optB86b-vdW predicts that a sheet of Bi2Sb2SeTe5 in Cm (1 layer) (remark: doubtful: it includes the strain energy of another functional's geometry) has a formation energy of -0.1 eV per atom.
rSCAN gives a sheet of Al5GaTe3Se3 (remark: doubtful: it includes the strain energy of another functional's geometry) a formation energy of -0.6 eV per atom.
rev-vdW-DF2 gives ReMoP₂I₂ in Pmc2₁ a formation energy of 0.0 eV per atom.
DFT-PBE gives Ga3AlAs4 in Cm a formation energy of -0.4 eV per atom.
PET-OMAD-S (machine-learned potential) gives Ta4NbWC2N4 in Imm2 a formation energy of -0.9 eV per atom.
PET-MAD-S 1.6 (machine-learned potential) gives K₈Sb₅P in Cm a formation energy of -0.6 eV per atom.
DFT-PBE gives CoNi3O6 in R3 a formation energy of -0.8 eV per atom.
DFT-r2SCAN gives La4Pt4BiSb3 in P-43m a formation energy of -1.3 eV per atom.
optB88-vdW predicts that Ti₂NbCo₄Al₅ in Pm (remark: doubtful: it includes the strain energy of another functional's geometry) has a formation energy of -0.3 eV per atom.
MACE-MPA-0 (machine-learned potential) gives SnC₂Si₉ in P3 a formation energy of 0.2 eV per atom.
DFT (LDA) predicts that Zn₄SO₃ in P4̄3m has a formation energy of -1.4 eV per atom.
SevenNet-0 (machine-learned potential) gives CoNi2Cu in Pmm2 a formation energy of 0.1 eV per atom.